Calculated properties

- an extra P atom in amorphous Ti35Al15N50, relaxed from the largest voids, mean over sites: r2SCAN (remark: a learned potential made the glass) Bader charge of P (at the easiest hop's saddle) -0.97 e, Bader volume of P (at the easiest hop's saddle) 22.4 Å³, magnetic moment of P (at the easiest hop's saddle) 0 μB, distance from P to its nearest atom (at the easiest hop's saddle) 2.08 Å
- zinc-blende gallium(III) phosphide (space group F-43m), point defect Mo_Ga, charge state -1: r2SCAN Bader charge of P (mean over 4 atoms 2.3 Å from the defect's centre) -0.78 e, Bader charge of Ga (mean over 9 atoms 3.8 Å from the defect's centre) 0.77 e, Bader charge of Ga (mean over 2 atoms 3.9 Å from the defect's centre) 0.77 e
- P atom dissolved interstitially in amorphous WSi2, largest interstitial voids as initial sites, relaxed, arithmetic mean over sites: r2SCAN (remark: a learned potential made the glass) Bader charge of P (at rest) -1.18 e, Bader volume of P (at rest) 17.8 Å³, magnetic moment of P (at rest) 0 μB, distance from P to its nearest atom (at rest) 2.29 Å
- hydroxylated α-Al2O3(0001), with 15.3 bridging OH per nm², P atom (in a molecule with no bond to the surface; bonded to 3 O and C) of intact adsorbed BuPO3H2, coverage 0.73 per nm²: r2SCAN on r2SCAN+rVV10 geometries Bader charge of P (ground state) 3.52 e, Bader charge of P (with the core hole, counting its charge) 2.78 e, adsorbate's gain of Bader electrons with the core hole (which overstates the charge transfer) 0.11
- zinc-blende indium(III) phosphide (space group F-43m), Sn_In–Mg_In, charge 0, atom: P with 1 Sn at 2.50 Å, 1 Mg at 2.55 Å and 2 In at 2.58 Å, 2.5 Å from the defect: r2SCAN Bader charge of P (ground state) -1.02 e, change in the Bader charge of P (from the perfect crystal) -0.20 e
- dinickel silicide (Ni2Si) (space group Pnma), P bound to the Si vacancy, P at a site neighboring 9 Ni: r2SCAN Bader charge of P -0.30 e, Bader volume of P 12.2 Å³